At the WC level, Al$_{5}$Rh$_{3}$ in Cmm2 shows a density of states within about 0.2 eV of the Fermi energy of 0.412 states/eV per atom. At the hybrid DFT (HSE06) level, ordered AlP$_{0.8}$As$_{0.2}$ in R3m (remark: doubtful: it includes the strain energy of another functional's geometry) shows an enthalpy of formation of -0.7 eV per atom. At the optB86b-vdW level, Y4Cu4O4SSe3 in P4mm shows a hole eff. mass (directional harmonic avg.) of 0.606 m₀. According to r2SCAN+SOC, Ti$_{4}$O in Pm$\bar{3}$m has a mean atomic volume of 14 A^3/atom. At the DFT (PBEsol) level, W3Ta8Mo in Immm (remark: without LO-TO splitting) shows a top zone-centre optical mode of 216 cm-1. At the DFT (r2SCAN) level, V2ZnPd5 in I4/mmm shows an enthalpy of formation of -0.3 eV per atom. According to DFT (LDA), CuNb in P4/mmm has a Debye characteristic temperature from elastic data of 356.6 K. According to DFT (r2SCAN), AlIrTa in Imma has a computed bandgap energy of 0.0 eV. According to r2SCAN+D3(BJ), CuAgAl2C2O2Cl8 in P1 (-1.5% uniaxial strain along [010]) has a largest O–ligand distance in the first coordination shell of 1.131 Å and a ⟨ε$_{⊥}$⟩ of 0.416 %. According to rev-vdW-DF2, HfZrS2Te2 in Cm has an enthalpy of formation of -1.4 eV per atom. At the HISS level, ordered Sr$_{0.5}$Ca$_{0.5}$Sb$_{2}$ in P$\bar{1}$ (remark: doubtful: it relaxed to a cell whose proportions differ from the given one's by over 8%) shows an enthalpy of mixing ΔH$_{mix}$ from the P21/m end members SrSb$_{2}$ and CaSb$_{2}$ of 7.535 meV/atom. At the OFR2 level, Ni$_{2}$MgAsP in Fmm2 shows a mean atomic volume of 14 A^3/atom. According to hybrid DFT (HSE06), Be2CuGaS4 in I-42m has a computed direct band gap of 3.569 eV. According to DFT (PBEsol), Hf2Ga in I4/mmm has a directionally averaged resistivity–mean free path product of 15.51 10⁻¹⁶ Ω m², a (ρλ)_ab of 11.94 10⁻¹⁶ Ω m², a (ρλ)_c of 38.49 10⁻¹⁶ Ω m², a Poisson's ratio ν$_{H}$ in the Hill approximation of 0.329, a longitudinal sound velocity v$_{l}$ (polycrystalline) of 3.915 km s⁻¹ and a speed of sound (shear waves, polycrystal) of 1.975 km s⁻¹. According to DFT (PBEsol), InAg$_{2}$NaCl$_{6}$ in R3 has an enthalpy of formation of -1.0 eV per atom. At the LAK level, RhIrRuTa in Pmmm shows a mean atomic volume of 15 A^3/atom.